Computed values

Within r2SCAN meta-GGA, niobium replacing silicon (NbSi) in TaSi₂ (P6₂22) is found to have a Bader charge of Nb of 0.69 e, a magnetic moment of Nb of 0 μB, a relaxation volume of 9.0 Å³, a shortest Nb-Si distance of 2.65 Å and a shortest Nb-Ta distance of 2.69 Å. Interstitial Nb in TaC (Fm-3m) was studied in r2SCAN meta-GGA, where its Bader charge of Nb equals 0.99 e, its magnetic moment of Nb equals 0 μB, its relaxation volume equals 28.5 Å³, its shortest Nb-C distance equals 2.02 Å and its shortest Nb-Ta distance equals 2.25 Å.